First-principles data

Task: estimate the r2SCAN+rVV10 result for N2 on amorphous SiO2 with 4.1 OH/nm² (coverage 0.69 × 10¹⁴ cm⁻², molecular state) (remark: one small patch, and a learned potential made the glass; the surface is metastable, as it has a lower form).
Answer: length of the shortest O-H···N H-bond, measured from the surface H atom to the acceptor 2.13 angstrom and largest-magnitude change in N-N bond length on adsorption (signed) 0.000 angstrom

Q: What does r2SCAN+rVV10 give for HNMe2 adsorbed on β-Si3N4(0001) with 6.0 NH2 and 6.0 NH per nm² (coverage 0.67 × 10¹⁴ cm⁻², molecular state)?
A: The minimum H-bond length, surface N-H···N (H···acceptor distance) is 2.08 angstrom.

Task: estimate the r2SCAN+rVV10 result for N,N'-dimethyl-2,4-pentanediimine (enamine) adsorbed on hydroxylated α-Al2O3(0001), with 15.3 bridging OH per nm² (coverage 0.73 × 10¹⁴ cm⁻², molecular state).
Answer: length of the shortest O-H···N H-bond, measured from the surface H atom to the acceptor 1.99 angstrom